Computed values

According to HSE06 hybrid DFT, the N dopant at the O site of amorphous In-Ga-O with cation ratio In:Ga = 2:1 (mean value over the sites) (remark: a learned potential made the glass; not checked against measurements, and a related check on crystals missed) has an E(+1/-1) - E_VBM of 1.93 eV.
At the HSE06 ΔSCF on r2SCAN+rVV10 geometries level, a surface O atom (bonded to H and 2 Al; accepting an H bond from O, donating an H bond to F; 2.4 Å below the adsorbate-free surface's top heavy atom) beside reacted MoF6 (split into F5MoO (with O from the slab, with no bond to the surface) and F (on Al)) on amorphous Al2O3 with 7.2 OH per nm² (coverage 0.90 per nm²) (remark: its lab check passed, but had no case like this; one small patch, and a learned potential made the glass; the surface is metastable, as it has a lower form; includes a rearrangement of the slab; other products may be lower) shows a BE(O 1s) relative to E_vac of the surface prior to adsorption (single-line experimental calibration) of 538.60 eV and an O 1s chemical shift referenced to the substrate's own O 1s line of 2.61 eV.
At the HSE06 hybrid DFT level, La2InGe2 (space group P4/mbm, no. 127) (r²SCAN geometry) shows an a-axis ρ₀λ figure of merit in the constant-mean-free-path approximation of 32.6 ×10⁻¹⁶ Ω m², a (ρ₀λ)_c, constant mean free path of 15.0 ×10⁻¹⁶ Ω m² and a ρλ product (constant mean free path, from the direction-averaged conductivity) of 23.4 ×10⁻¹⁶ Ω m².
At the r2SCAN meta-GGA level, an O atom (bonded to 2 In, 1 Ga and 1 Zn; 3.55 Å from the defect) at an O vacancy (charge 0; the missing O was bonded to 2 In and 1 Zn; nearest metals Zn at 1.7 Å, In at 1.9 Å, In at 2.4 Å, Zn at 2.9 Å and Zn at 3.1 Å) in melt-quenched amorphous InGaZnO4 (quench rate 270 K/ps) (remark: not checked against measurements; a learned potential made the glass; with the core hole its sign may differ) shows an initial-state O 1s core-level shift (CLS) from the mean O binding energy in the defect-free film of 0.57 eV and a change in the atom's initial-state O 1s binding energy on introducing the defect of 0.22 eV.
At the rev-vdW-DF2 level, the reaction cyclo[CCCH2CHCCHCHCH2]* + O* → cyclo[CCCH2CHCCCHCH2]* + OH* on Rh(211) shows a breaking C-H bond distance at the TS of 1.41 angstrom, a transition-state H–O distance for the bond being formed of 1.37 angstrom, an abs(ν_imag) at the TS, rigid slab of 1644 cm-1, a transition-state net Bader charge of the adsorbate of -1.23 e and a zero-point energy correction to the forward activation energy of -0.11 eV.
At the a collision-limit estimate on ωB97M-V//PBE0-D3(BJ) level, the gas-phase reaction [MoBr4]2 → 2 MoBr4 (remark: not checked against measurements; a ground state's spin is unsure; at the collision or kT/h limit) shows an upper-limit estimate of log10(k∞ / s⁻¹) at T = 200 °C of 13.0.
According to optB88-vdW//rev-vdW-DF2, the reaction Ti(N(CH3)2)4* → Ti(CH3NCH2)(N(CH3)2)3* + H* on Al-terminated Al3Ti(110) (remark: the same calculation in rev-vdW-DF2 missed its lab check; the barrier may be too low, as DFT didn't follow the whole path) has an energy barrier for the surface reaction from the adsorbed initial state of 1.32 eV and a transition-state energy referenced to the vapor-phase reactant of -0.34 eV.
According to r2SCAN+rVV10, tetragonal (P42/nmc) HfO2 with Ba on 6.25% of the cation sites and Mo on 6.25% of the cation sites (stress-free, one quasi-random Hf28Ba2Mo2O64 cell) (remark: the tetragonal cell is distorted, and is tetragonal only on average) has a theoretical density of 9.833 g/cm^3 and an effective infrared-active mode frequency of 230 cm-1.
According to DD-PBE0 on HSE06 geometries, As_N in β-silicon nitride (charge +1, spin 1/2, on the N site with 3 Si at a mean 1.73 Å, about C3h symmetry, nucleus: N with 3 Si at 1.73 Å, 5.77 Å from the atom with the most spin, mean of 2 alike) (remark: this charge is never the stable one) has an a_iso(¹⁴N) of 0.56 MHz, a ¹⁴N dipolar HFCC A_dip (A∥ = A_iso + 2A_dip) of 0.32 MHz, an e²Qq/h (¹⁴N) of -2.24 MHz and a spin-up minus spin-down electron count in the atom's Voronoi cell of 0.005 electrons.
According to DFT-LDA, SrSnO3 with the perovskite structure (epitaxial (001) film, -2% in-plane biaxial strain, P21/m symmetry, axes apc ≤ bpc) (remark: the same calculation in r2SCAN+rVV10 missed its lab check; r2SCAN+rVV10 missed a lab check of how strain shifts anatase's soft mode) has a soft-mode frequency ωs in the a direction of 160 cm-1, a frequency of the b-polarised soft phonon of 154 cm-1, a soft-mode frequency (E ∥ c) of 211 cm-1, a Δε_soft/ε_ion along a of 0.20, a soft-mode share of the b-axis lattice permittivity of 0.28 and a relative weight of the soft mode in the phonon part of the permittivity (E ∥ c) of 0.12.
According to TASK on r2SCAN geometries, GaN (P63mc) with Ge on 2.78% of the Ga sites (1.2×10²¹ cm⁻³) (periodic array of neutral dopants, at the undoped r2SCAN lattice, no spin-orbit coupling) (remark: not checked against measurements) has a VBM energy of the doped crystal relative to the pristine VBM, after alignment at the host cores of -0.047 eV, a valence-band-edge spectral weight after doping of 96 %, a Ge contribution to the valence band maximum of 0.2 %, a doping-induced conduction band edge shift (aligned at the host cores) of -0.140 eV, a fraction of spectral weight preserved at the conduction band edge of 98 % and a germanium character of the conduction band edge of 2.5 %.
At the rev-vdW-DF2 level, an ordered monolayer of the amine C12H27N (R-NH2 → RNH2*, R = dodecyl) on bare W(110) (4.72 molecules per nm², 1 per cell) (remark: this kind of calculation missed its lab check; such changes were mostly too negative) shows a change in work function after coating (Δφ) of -2.96 eV.